Calculated properties

Within HSEsol, AuCl4Cs2 (Cmmm, No. 65) is found to have a volume of 33.9 Å³ per atom.